## pristine monoclinic HfO$_{2}$(001), surface Hf atom (bonded to 6 O, and to O of the adsorbate; 1.2 Å below the adsorbate-free surface's top heavy atom) beside intact adsorbed acetic acid, coverage 0.95 per nm²
HSE06 ΔSCF on r²SCAN+rVV10 geometries results
remark: its lab check passed, but had no case like this; the surface is metastable, as it has a lower form; its calibration, in a metal, may not carry over; at best metastable, as a reacted form is lower; a bond of the surface opens; less sure for a transition metal in a compound
Hf 4f7/2 XPS binding energy referred to the vacuum level of the surface before adsorption and calibrated to a single measured peak: 22.21 eV

## SiO$_{2}$(101) (α-cristobalite, single SiOH: 4.9 nm⁻²), Hf atom (in C3H11HfO3Si; bonded to 3 O, and to 2 O of the surface) of the adsorbed product of the step Hf-O-H* + SiMe3(NMe2) → Hf-O-SiMe3* + HNMe2 (earlier: HfCl4 binds at O-H and loses Cl as HCl, then H2O replaces the grafted group's Cl with OH, releasing HCl (three times)), coverage 0.61 per nm²
HSE06 ΔSCF on r²SCAN+rVV10 geometries results
remark: its lab check passed, but had no case like this; its calibration, in a metal, may not carry over; the product may have lower forms; less sure for a transition metal in a compound
Hf 4f7/2 XPS binding energy referred to the vacuum level of the surface before adsorption and calibrated to a single measured peak: 22.61 eV